First-principles data

Ge2Bi2Te5 [Cm], -3% uniaxial strain along [010] / WC / calculated smallest direct gap: 0.444 eV